First-principles data

With hybrid DFT (HSE06), we obtain for a (010) slab of VMoO5 (vanadyl molybdate) (Cm, No. 8) (film thickness 7.4 Å) a calculated minimum direct band gap of 0.541 eV. Experiment gives bulk VMoO5 (P4/n) an optical gap of 0.9 eV (direct allowed extrapolation, lower of two edges, photoacoustic spectroscopy).